Simulation summary

Within PET-OMAD-S (machine-learned potential), LaRu2SiAs in I4mm is found to have a lowest optical phonon at the zone centre (negative if imaginary) of 101.4 cm⁻¹.

Hf5NbRu4 in #123 was studied in PBEsol, where its lowest optical phonon at the zone centre (negative if imaginary) equals 49.23 cm⁻¹.